{"compound": "non-crystalline In-Zn oxide of metal composition In:Zn = 1:3", "system": "O atom (bonded to 2 In and 2 Zn; 3.45 Å from the defect) at interstitial H (charge -1; as a hydroxyl; nearest metals Zn at 2.4 Å, Zn at 2.9 Å, In at 2.9 Å, Zn at 2.9 Å and In at 3.0 Å)", "method": "r²SCAN", "remark": "not checked against measurements; a learned potential made the glass; it may ionize in a larger cell; metals trap two of the electrons, and in HSE06 such forms are almost never as stable as charge +1; includes a lasting rearrangement of the glass; without the cell's charged background, about 0.2 eV higher per unit of positive charge; with the core hole its sign may differ", "initial-state O 1s core-level binding energy shift relative to the O average in the defect-free film [eV]": 0.05, "initial-state O 1s core-level shift (CLS) from the same atom's binding energy in the pristine structure [eV]": -0.08}
{"compound": "amorphous Si₄₀O₄₀N₁₈C₁₀H₁₄ cell representing SiOCN with 11 at.% H", "system": "one Ne atom, at one cell's bottleneck, in a ring of 8 Si, 2 C, 1 N and 5 O atoms, centred 2.07 Å from the nearest atom of the undisturbed glass, closest contact Ne to H 2.28 Å", "method": "PBE0-D3(BJ) on r2SCAN+rVV10 geometries", "remark": "not checked against measurements; the glass is a bond-switching model", "activation energy for permeation, from the gas phase to the top of the easiest path through the glass [eV]": 0.44, "migration energy Em (deepest site to the peak of the lowest-barrier path across the glass) [eV]": 0.53}
{"compound": "GaF₃(011̄2) surface at its five-coordinated site", "system": "reaction GaH2* + F* → Ga vacancy + GaH2F(g) at a top Ga atom (originally bonded to 5 F), 2.01 nm² cell", "method": "r2SCAN+rVV10", "remark": "not checked against measurements; a state may be metastable", "etch product desorption energy [eV]": 3.02}
{"compound": "SiH₂I₂* → SiHI₂* + H* on I-precovered, Si-terminated TaSi₂(101̄2) (6.5 I/nm²)", "system": "1.53 nm² cell", "method": "optB88-vdW//rev-vdW-DF2", "remark": "not checked against measurements; the surface itself rearranges; an adsorbed state may be short-lived; it may split as it lands; the layer rearranges into a higher form than its reference, and a lower one may exist; the search may have missed a lower arrangement of the layer", "ΔEr (each adsorbed species calculated separately) [eV]": 0.91}
{"compound": "gaseous SiMe3(Me-amd)", "system": "name: (N,N'-dimethylacetamidinato)trimethylsilane", "method": "binary-encounter-Bethe (BEB) theory on G0W0 levels//ωB97X-D3(BJ)", "remark": "not checked against measurements", "ionization rate constant Kiz for Maxwellian electrons at Te = 2 eV [m³/s]": 8.6e-16, "ionization rate constant Kiz for Maxwellian electrons at Te = 3 eV [m³/s]": 6.4e-15, "ionization rate constant Kiz for Maxwellian electrons at Te = 5 eV [m³/s]": 4e-14, "ionization rate constant Kiz for Maxwellian electrons at Te = 10 eV [m³/s]": 2.1e-13}
{"compound": "Br-covered Si(111) at 2.6 Br atoms/nm², starting from the clean (2×2) reconstruction with adatoms and rest atoms", "system": "1.53 nm² cell", "method": "HSE06//r2SCAN+rVV10", "remark": "r2SCAN+rVV10 missed its lab check on level shifts", "E_vac(modified) − E_vac(unmodified), each relative to the potential deep in the slab [eV]": 0.36}
{"compound": "β-gallia", "space_group": "No. 12", "system": "iron substitutional on gallium (Fe(Ga)), octahedral Ga site, charge +1, 2 unpaired electrons", "method": "PBEsol (partly with r2SCAN force constants) + T-matrix", "remark": "not checked against measurements; the defect's scattering is probably a little low; a charged defect's resonance can depend on the cell's size; leaves out scattering by the defect's spin or reorientation; the change in the bonds probably reaches beyond the atoms calculated; sensitive to a small gap between the defect's levels", "lowest resonant phonon-scattering frequency, sharp or broad, from the scattering phase shifts [THz]": 4.9}
{"compound": "a free-standing (010) film of 6 cation layers cut from polar orthorhombic (Pca21) HfO2", "system": "polar axis c, with 1 NH3 taken up on each face per 26 Å² cell", "method": "HSE06 on r2SCAN+rVV10 geometries", "remark": "not checked against measurements; the bare film is only metastable; sensitive to the arrangement of H", "ionization potential change ΔI compared with the bare slab (bulk valence band top to vacuum level, both faces averaged) [eV]": -2.16}